First-principles data

L12 PtFe<sub>3</sub> in Pm-3m, no. 221, (111) surface plane, thickness t = 8.6 Å | MEAM (force field) | surface energy per unit area 2.3 J/m2
In3Ga4AlP8 in Pm, Zn substituting for Ga (site 2 of 4), 1 in 8 | r2SCAN+D3(BJ) (remark: doubtful: it includes the strain energy of another functional's geometry) | substitution energy 1.1 eV
ordered Hf<sub>0.5</sub>Zr<sub>0.5</sub>SnS<sub>4</sub> in Pm, no. 6, nanosheet, layer count 2 | rev-vdW-DF2 | theoretical band gap 1.2 eV
SiS<sub>2</sub> in P4<sub>2</sub>/nmc, no. 137, nanosheet, layer count 4 | PET-OMat-S+D3(BJ) (machine-learned potential) | cleaving energy 0.3 J/m2
ordered Al<sub>0.5</sub>Ga<sub>0.5</sub>N in P3m1, no. 156, Ti substituting for Al (site 3 of 3), 16.7% Ti substitution | DFT (PBEsol) | lattice constant a 3.154 Å | c 15.40 Å | avg. dopant–NN distance (4 neighbors) 1.979 Å | volume change per atom 1.258 %
1T-TaSe<sub>2</sub>, In substituting for Ta, doped at 1 in 9, biaxially strained by -3% in the (0001) plane | PBE+D3(BJ) | density of states within about 0.4 eV of the Fermi energy 0.497 states/eV per atom
TaMoS<sub>3</sub>Se in P3m1, no. 156, I substituting for Se, sublattice concentration 1/4 | MACE-MPA-0 (machine-learned potential) (remark: doubtful: it includes the strain energy of another functional's geometry) | substitution energy 1.5 eV
ordered Hg<sub>0.5</sub>Zn<sub>0.5</sub>S<sub>0.5</sub>Se<sub>0.5</sub> in P3m1, no. 156, (11-20) surface plane, thickness t = 8.0 Å | PET-MAD-S 1.6 (machine-learned potential) | surface energy per unit area 0.2 J/m2
Cr<sub>2</sub>NiSe<sub>4</sub> in Fd-3m, no. 227 | DFT (PBE) (remark: doubtful) | formation enthalpy -0.5 eV per atom
ordered SnW<sub>0.5</sub>Mo<sub>0.5</sub>S<sub>4</sub> in Pmm2, no. 25 | rVV10 | density of states within about 0.4 eV of the Fermi energy 0.367 states/eV per atom
V<sub>2</sub>CaO<sub>6</sub> in C2/m, no. 12, (110) surface plane, thickness t = 6.9 Å | r2SCAN meta-GGA | electron affinity (EA) 4.7 eV
Nb<sub>2</sub>CS<sub>2</sub>, nanosheet | BLYP | work function Φ 5.3 eV